SevenNet-l3i5 (machine-learned potential) gives AsZrN2Cl [I-4m2] a highest Γ-point phonon frequency of the simulation cell of 730.5 cm⁻¹. DFT (LDA) gives In3P2As [P3m1] (remark: doubtful: the gap is so narrow that the bands may be crossed or inverted) a theoretical Eg^dir of 0.101 eV. WC gives MgAuTa2 [Pmmm] (at the lattice parameters of Ta2AuAg) an average DOS within approximately ±0.2 eV of the Fermi level of 0.815 states/eV per atom and an average vF of 3.590 10⁵ m/s. PBEsol+U predicts that VCrSr2O6 [P4/mmm] (remark: not the ground state) has a magnetic moment of 0.30 Bohr magnetons per atom. DFT-PBEsol gives TiCrN2 [P2/m] (+3% shear strain between [001] and [010]) an average DOS within approximately ±0.4 eV of the Fermi level of 0.430 states/eV per atom, a spin polarisation of the electronic states near the Fermi level of 0.97 %, a largest on-site spin moment of 2.207 Bohr magnetons, a strain-induced change in total energy of 5.184 meV atom⁻¹ and a shear component of the stress tensor of 6.237 GPa. GW (G₀W₀@PBE) gives MoW3Se6Te2 [Pmm2] ([010]–[001] shear strain: +3.6%) a theoretical Eg^dir of 1.124 eV. DFT (LDA) predicts that CrCuSeTe [P3m1] (-0.8% uniaxial strain along [0001]) has an average DOS within approximately ±0.2 eV of the Fermi level of 0.255 states/eV per atom, an average vF of 3.500 10⁵ m/s, a spin polarisation of the electronic states near the Fermi level of 65.32 % and a largest on-site spin moment of 3.212 Bohr magnetons. DFT-PBEsol gives MoZn3N4 [Pmc2_1] a hole effective mass (harmonic mean over directions) of 1.310 m_0 and a total-energy difference E − E(ordered Pmn21) of 136.0 meV atom⁻¹.